Simulation summary

## Fe_W–H_ad complex in free-standing monolayer 2H-WSe₂
rev-vdW-DF2 results
remark: the same atoms are lower as another defect; its spin or shape changed in this method; a lower bound, as the guest's own compounds aren't counted; not checked against measurements
charge-neutral defect formation energy for tungsten-rich growth, with iron from the body-centered cubic metal and hydrogen from H₂ gas: 2.65 eV
charge-neutral defect formation energy for selenium-rich growth, with iron from the body-centered cubic metal and hydrogen from H₂ gas: 1.17 eV

## substitutional defect Cr_Hf in an unsupported 1T-HfS₂ sheet one monolayer thick
HSE06 results
remark: depends on the cell's size; a hybrid suits the metal reservoir poorly; a lower bound, as the guest's own compounds aren't counted; not checked against measurements
E_f (q = 0, Hf-rich, μ_Cr = μ(bcc Cr)): 3.97 eV
E_f (q = 0, S-rich, μ_Cr = μ(bcc Cr)): -1.34 eV

## tantalum atom replacing tungsten next to a missing sulfur atom in a free-standing 2H-WS₂ monolayer
HSE06 results
remark: not checked against measurements
formation energy when neutral (from bcc Ta, bcc W and α-S): 2.46 eV

## Se-site substitutional O₂ in a single layer of GaSe in vacuum
r2SCAN+rVV10 results
remark: not checked against measurements
ΔH_f(q = 0) vs O₂ gas and solid Se: -3.98 eV

## O on S's site beside a vacancy of S across the layer in free-standing monolayer 2H-MoS2
rev-vdW-DF2 results
remark: not checked against measurements
neutral formation energy with elemental references O₂ gas and α-sulfur: 1.37 eV

## tantalum atom replacing molybdenum next to a missing tellurium atom in a free-standing 2H-MoTe₂ monolayer
rev-vdW-DF2 results
remark: a lower bound, as the guest's own compounds aren't counted; not checked against measurements
E_f (q = 0, Mo-rich, μ_Ta = μ(bcc Ta)): 1.93 eV
E_f (q = 0, Te-rich, μ_Ta = μ(bcc Ta)): 1.66 eV

## an adatom of Mo on free-standing monolayer 2H-MoSe2
r2SCAN+rVV10 results
remark: the same atoms are lower as another defect; not checked against measurements
E_form (neutral, bcc Mo reference): 5.02 eV
formation energy of the neutral defect under Mo-rich conditions: 5.02 eV
formation energy of the neutral defect under Se-rich conditions: 7.06 eV

## P-doped Janus 2H-WSSe monolayer, P on the S sublattice, free-standing
HSE06 results
remark: not checked against measurements
formation energy when neutral (from black P and α-S): 2.04 eV

## Se-doped Janus 2H-MoSSe monolayer, Se on the S sublattice, free-standing
rev-vdW-DF2 results
remark: not checked against measurements
formation energy of the neutral defect relative to solid Se and α-S: 0.35 eV

## freestanding monolayer h-BN with Bi substituted at the N site
rev-vdW-DF2 results
remark: depends on the cell's size; not checked against measurements
formation energy when neutral (from solid Bi and N2 gas): 6.87 eV

## substitutional defect Zn_Sn in an unsupported 1T-SnS₂ sheet one monolayer thick
r2SCAN+rVV10 results
remark: a lower bound, as the guest's own compounds aren't counted; not checked against measurements
E^f[D^0] at the Sn-rich limit, with hcp Zn as the Zn reservoir: 1.68 eV
E^f[D^0] at the S-rich limit, with hcp Zn as the Zn reservoir: 0.30 eV

## substitutional defect S_Se in an unsupported 1T-SnSe₂ sheet one monolayer thick
r2SCAN+rVV10 results
remark: a lower bound, as the guest's own compounds aren't counted; not checked against measurements
zero-charge defect formation energy, tin-rich growth conditions, α phase of sulfur as reference: -0.67 eV
zero-charge defect formation energy, selenium-rich growth conditions, α phase of sulfur as reference: -0.11 eV

## freestanding 1T-ZrSe₂ monolayer with one Al adatom
r2SCAN+rVV10 results
remark: depends on the cell's size; not checked against measurements
formation enthalpy of the neutral defect with respect to fcc Al: 1.10 eV

## Ir on Pt's site beside a vacancy of Se in free-standing monolayer 1T-PtSe2
rev-vdW-DF2 results
remark: depends on the cell's size; a lower bound, as the guest's own compounds aren't counted; not checked against measurements
E_form of the neutral defect, Pt-rich, Ir reference: fcc bulk: 2.06 eV
E_form of the neutral defect, Se-rich, Ir reference: fcc bulk: 1.62 eV

## intralayer interstitial N_i in unsupported monolayer MoSi₂N₄
HSE06 results
remark: the same atoms are lower as another defect; not checked against measurements
ΔH_f(q = 0) vs N₂ gas: 6.18 eV

## a vacancy of Se in free-standing monolayer InSe
HSE06 results
remark: not checked against measurements
E_form of the neutral state, Se-rich limit (μ_Se = bulk Se): 2.51 eV
formation energy of the neutral defect under In-rich conditions: 1.22 eV
formation energy of the neutral defect under Se-rich conditions: 2.51 eV